- Ag<sub>3</sub>Co<sub>2</sub>Ir<sub>3</sub> in Amm2, keeping the Co<sub>2</sub>Ag<sub>3</sub>Cu<sub>3</sub> lattice: HSE03 net magnetization 0.88 μ_B/atom
- CoNi<sub>2</sub> in C2/m: LDA net magnetization 0.95 μ_B/atom
- S<sub>4</sub>Se<sub>2</sub>V<sub>2</sub>W in P-6m2, keeping the WTa<sub>2</sub>S<sub>4</sub>Se<sub>2</sub> lattice: rev-vdW-DF2 net magnetization 0.17 μ_B/atom
- Cu2As2O7 in C2/m, +1.6% uniaxial strain along [001], other dimensions held: PBEsol net magnetization 0.16 μ_B/atom
- Fe2Co2Si in R-3m, on the lattice of Fe2Co2Al: r²SCAN net magnetization 1.71 μ_B/atom
- BiO<sub>3</sub>Ru in Pm-3m: r2SCAN+SOC net magnetization 0.25 μ_B/atom
- CsEuTe<sub>2</sub> in P6<sub>3</sub>/mmc, -1.2% [0001] uniaxial strain: PBEsol+SOC net magnetization 1.54 μ_B/atom
- Na2MnS2 in Ibam: LDA (remark: not the ground state) net magnetization 1.00 μ_B/atom
- Cl<sub>6</sub>Tc in P-31m: LDA (remark: doubtful: the smearing may have much effect on the result) net magnetization 0.00 μ_B/atom
- Co<sub>3</sub>Fe<sub>3</sub>Pd<sub>2</sub> in P3m1: HSE06 net magnetization 1.94 μ_B/atom
- AsCoCu in P4/nmm: SCAN net magnetization 0.15 μ_B/atom
- Fe<sub>2</sub>Nb in Fd-3m: MN15-L net magnetization 1.48 μ_B/atom
- Mn<sub>2</sub>Pb<sub>3</sub>Sn in Fmm2, under biaxial strain of -1.2% in the (001) plane: PBEsol net magnetization 0.95 μ_B/atom
- Hf<sub>2</sub>S<sub>6</sub>V in R-3: LDA net magnetization 0.11 μ_B/atom
- VAu3 in P63/mmc: PBEsol+SOC net magnetization 0.00 μ_B/atom
- Fe6PtNi in P4/mmm, P4/mmm order with 67% unlike pairs: AM05 net magnetization 2.14 μ_B/atom